DFT results

Compound & Symmetry & Method & Remark & Formation energy from the elements [eV per atom] \\
\hline
trigonal Zr2SnPtS8 & P3m1, #156 & DFT-LDA & doubtful: it includes the strain energy of another functional's geometry & -1.10 \\
rhombohedral YAuSTe & R-3m, #166 & rVV10 & - & -1.12 \\
rhombohedral Au2Cd3 & R-3m, #166 & optB88-vdW & - & -0.07 \\
monoclinic SrIn4Bi2 & C2/m, #12 & HSE06 hybrid DFT & - & -0.23 \\
monoclinic NbTiMo2Si4 & Pm, #6 & TM & doubtful: it includes the strain energy of another functional's geometry & -0.61 \\
monoclinic TaWRu4Ir2 & C2/m, #12 & MS-PBEl & - & -0.30 \\
trigonal HgB2C8N8 & P-3m1, #164 & r2SCAN+D3(BJ) & - & 0.32 \\
trigonal Ge2MgS2Te & P3m1, #156 & DFT (PBEsol) & - & -0.50 \\
orthorhombic AgBSSe & I212121, #24 & r2SCAN meta-GGA & - & -0.24 \\
tetragonal InPO4 & I-4, #82 & SevenNet-0 (machine-learned potential) & - & -2.00 \\
tetragonal Ba2AlNbO6 & P4/mmm, #123 & HSE06 hybrid DFT & - & -3.04 \\
hexagonal KCaYF6 & P-6, #174 & mBEEF & - & -4.06 \\